compound  case  method  remark  result
wz-GaN:Mg,W with 37.5% Mg and 12.5% W as percentages of all cation sites  fully relaxed, single Ga24Mg18W6N48 SQS  HSE06  not checked against measurements  longitudinal sound speed along c at open circuit 5.94 km/s
amorphous In-Ga-Zn-O (In:Ga:Zn = 1:1:2)  In atom (bonded to 6 O at 2.12 to 2.27 Å), quenched, defect-free, sample ID 5  r2SCAN  such values missed their lab check, which had only other elements; a learned potential made the glass; the sign means little, as η is near 1  quadrupole coupling C_Q of ¹¹⁵In -199 MHz; field-gradient asymmetry η 1